DFT results

InGaZnO4 in a low-density amorphous state at 5.24 g/cm³, O atom (bonded to 1 In, 1 Ga and 1 Zn at 1.82 to 2.02 Å), pristine, quenched model 5 by DFT (r2SCAN) (remark: such values missed their lab check; a learned potential made the glass) → oxygen-17 quadrupolar coupling C_Q 5.31 MHz, EFG asymmetry parameter η 0.61